First-principles data

CuCdHf2O6 (R3); DFT-PBE (remark: doubtful: a missing or small moment may come from starting with too little spin, or none); total magnetic moment per atom 0.00 μB/atom
TiMo, (010) film, about 12 Å thick ({110} on the underlying cubic axes), with Ni for the outermost Ti; optB88-vdW; total magnetic moment per atom 0.08 μB/atom
cesium cobalt chloride CsCoCl₃ (P6₃/mmc); DFT-HSE06; total magnetic moment per atom 0.60 μB/atom
vanadium manganese boride VMnB₂ (Amm2); DFT-r2SCAN; total magnetic moment per atom 0.53 μB/atom
FeNiB (Ima2), (010) surface, 5.0 Å film; DFT-PBEsol; total magnetic moment per atom 0.85 μB/atom
Cr3Te4 (C2/m), (110) surface, 3.7 Å film; DFT-PBEsol; total magnetic moment per atom 1.43 μB/atom
MnOF (Pnma), 2D slab, layer count 1; rev-vdW-DF2; total magnetic moment per atom 1.33 μB/atom
sodium manganese chloride Na₆MnCl₈ (Fm3̄m); RPBE; total magnetic moment per atom 0.33 μB/atom
CoAl (R-3m), (11-20) surface, 4.1 Å film; DFT (LDA); total magnetic moment per atom 0.42 μB/atom
Fe2Ni (I4/mmm), (110) surface, 3.5 Å film; DFT-PBEsol; total magnetic moment per atom 2.15 μB/atom
intermetallic RhCo₂ (P3̄m1), (101̄0) surface, film 9.0 angstroms in thickness; DFT-PBE; total magnetic moment per atom 1.38 μB/atom
rhombohedral CrCl₃, 2D slab, layer count 1; vdW-DF-cx; total magnetic moment per atom 0.75 μB/atom
manganese aluminum arsenide Mn₂AlAs (P2₁), (1 0 0) surface, film 14.1 angstroms in thickness; DFT-r2SCAN; total magnetic moment per atom 1.36 μB/atom
cobalt nickel aluminum oxide CoNiAl₂O₆ (R3); DFT-PBEsol; total magnetic moment per atom 0.10 μB/atom
ordered MnSb₀.₇₅As₀.₂₅ (P6̄m2); DFT-PBE; total magnetic moment per atom 1.58 μB/atom
Ti3Pb, (0001) film, about 10 Å thick, with In for the outermost Pb; WC; total magnetic moment per atom 0.25 μB/atom
TiTaO4 (I41md), (110) surface, 9.5 Å film; DFT-PBE; total magnetic moment per atom 0.17 μB/atom
FeOCl (Pmmn), 2D slab, 2 ML; LDA+U; total magnetic moment per atom 1.67 μB/atom
sodium cobalt tin oxide Na₂CoSnO₄ (C2/m), (0 1 0) surface, film 7.9 angstroms in thickness; DFT-PBE; total magnetic moment per atom 0.38 μB/atom
L12-ordered PtFe₃, (1 1 1) surface, film 8.5 angstroms in thickness; DFT-PBEsol (remark: doubtful); total magnetic moment per atom 2.16 μB/atom
ThCr2Si2-type Co₂BaAs₂ (I4/mmm), (1 0 1) surface, film 11.4 angstroms in thickness; DFT (LDA); total magnetic moment per atom 0.00 μB/atom
FeMnP₂S₆ (C2); rev-vdW-DF2; total magnetic moment per atom 0.78 μB/atom
spinel Mn2TiO4 (Fd-3m); DFT (LDA) (remark: not the ground state); total magnetic moment per atom 1.43 μB/atom [measured: saturation moment per atom = 0.071 μB (inverse spinel, 0 K)]
CdI2-type FeI₂, 2D slab, 3 ML; LDA (VWN) (remark: not the ground state); total magnetic moment per atom 1.33 μB/atom